When CuPO3 (R-3) is calculated with HSE, the calculated band gap Eg is 3.59 eV. We ran r²SCAN on CuAgZn (P4/nmm) and found that its calculated band gap Eg is 0.00 eV. We ran HSE on K2U3SnS8 (R3m) and found that its calculated band gap Eg is 2.19 eV. When NbMn4Rh (F-43m) is calculated with r²SCAN, the calculated band gap Eg is 0.00 eV.